Calculated properties

compound & space group & functional & E$_{f}$ [eV/atom] \\
\hline
WNbSe$_{3}$Te & P3m1 & r²SCAN+D3(BJ)-ATM & -0.64 \\
Mg-Y-Cu compound MgYCu$_{2}$ & Fm$\bar{3}$m & SCAN & -0.26 \\
YVS4 & P-1 & PET-OMat-S+D3(BJ) (machine-learned potential) & -1.33 \\
Hf-Sn compound Hf$_{3}$Sn & Pm$\bar{3}$m & r2SCAN & -0.27 \\
yttrium cobalt hydride (YCoH$_{6}$) & R$\bar{3}$m & RPA@r²SCAN & -0.31 \\
Cu$_{2}$SrSiSSe$_{3}$ & P1 & HSE06 & -0.93 \\
Mg$_{2}$TeO$_{5}$ & Cmcm & PBEsol & -1.95 \\
potassium indium bromide (K$_{3}$In$_{2}$Br$_{5}$) & I4/mmm & mBEEF & -1.54 \\
Mg-La-Ag compound Mg$_{2}$LaAg & F$\bar{4}$3m & optB86b-vdW & -0.19 \\
Mg-Ni compound Mg$_{5}$Ni & P4/mmm & OFR2 & -0.03 \\
magnesium copper selenide (MgCuSe$_{2}$) & Cm & PBEsol & -0.57 \\
Cu-Au-Ag-Sn compound CuAu$_{2}$Ag$_{6}$Sn$_{3}$ & C2/m & r2SCAN & 0.04 \\